Simulation summary

Within r2SCAN+rVV10, Bi3SI3 (P2_1/m) is found to have a m_h* along the heaviest direction of 49.94 m_e, an energy separation to the next band at the valence band maximum of 0.36 eV, a closest approach in energy of the next band to the lowest conduction band in the vicinity of the CBM of 0.49 eV, a smallest energy separation to the next band among states near the valence band maximum of 0.22 eV and an average in-plane hole effective mass of 0.96 m_e. cadmium diarsenide (I4_122) was studied in r2SCAN+rVV10, where its m_h* along the heaviest direction equals 0.63 m_e, its energy separation to the next band at the valence band maximum equals 0.50 eV, its closest approach in energy of the next band to the lowest conduction band in the vicinity of the CBM equals 1.91 eV, its smallest energy separation to the next band among states near the valence band maximum equals 0.41 eV, its splitting between the spin-up and spin-down conduction band minima equals 0.00 eV and its magnitude of the exchange splitting of the valence band edge equals 0.00 eV. In the lab, CdAs2 (I4122) shows a hole mass of 0.094 m_e (tetragonal, single crystal, longitudinal, cyclotron resonance). Mn2KSbSe (C2/m) was studied in r2SCAN+rVV10 (remark: or more), where its m_h* along the heaviest direction equals 50 m_e. MgIn2Se4 (R-3m) was studied in r²SCAN (remark: or more), where its m_h* along the heaviest direction equals 50 m_e. Re2MoSe4 (P-1) was studied in r2SCAN+rVV10, where its m_h* along the heaviest direction equals 1.56 m_e, its energy separation to the next band at the valence band maximum equals 0.19 eV, its closest approach in energy of the next band to the lowest conduction band in the vicinity of the CBM equals 0.17 eV and its smallest energy separation to the next band among states near the valence band maximum equals 0.01 eV. Al3Zn2Sb3Se2 (R3m) was studied in a calculation of effective masses (r2SCAN on HSE06's structure, without spin-orbit coupling) (remark: or more), where its m_h* along the heaviest direction equals 50 m_e. In4Lu2O9 (P-3c1) was studied in r²SCAN, where its m_h* along the heaviest direction equals 36.54 m_e, its energy separation to the next band at the valence band maximum equals 0.00 eV, its closest approach in energy of the next band to the lowest conduction band in the vicinity of the CBM equals 0.92 eV, its smallest energy separation to the next band among states near the valence band maximum equals 0.00 eV, its splitting between the spin-up and spin-down conduction band minima equals 0.00 eV and its magnitude of the exchange splitting of the valence band edge equals 0.00 eV. chalcopyrite FeAgSe2 (I-42d) was studied in r2SCAN+rVV10, where its m_h* along the heaviest direction equals 0.92 m_e, its energy separation to the next band at the valence band maximum equals 0.16 eV, its closest approach in energy of the next band to the lowest conduction band in the vicinity of the CBM equals 0.07 eV and its smallest energy separation to the next band among states near the valence band maximum equals 0.07 eV. Within r²SCAN, MnLiP (P4/nmm) is found to have a m_h* along the heaviest direction of 17.15 m_e, an energy separation to the next band at the valence band maximum of 0.00 eV, a closest approach in energy of the next band to the lowest conduction band in the vicinity of the CBM of 0.00 eV and a smallest energy separation to the next band among states near the valence band maximum of 0.00 eV. CrAcO3 (Pm-3m) was studied in r2SCAN+rVV10, where its m_h* along the heaviest direction equals 3.50 m_e, its energy separation to the next band at the valence band maximum equals 0.00 eV, its closest approach in energy of the next band to the lowest conduction band in the vicinity of the CBM equals 0.00 eV and its smallest energy separation to the next band among states near the valence band maximum equals 0.00 eV. CdCN2 (R-3m) was studied in r²SCAN, where its m_h* along the heaviest direction equals 1.14 m_e, its energy separation to the next band at the valence band maximum equals 2.65 eV, its minimum vertical separation between the two lowest conduction bands near the CBM equals 3.39 eV and its smallest energy separation to the next band among states near the valence band maximum equals 0.00 eV. SiSbH (Cmc2_1) was studied in r2SCAN+rVV10, where its m_h* along the heaviest direction equals 0.84 m_e, its hole density-of-states effective mass equals 1.51 m_e, its energy separation to the next band at the valence band maximum equals 0.39 eV and its smallest energy separation to the next band among states near the valence band maximum equals 0.00 eV.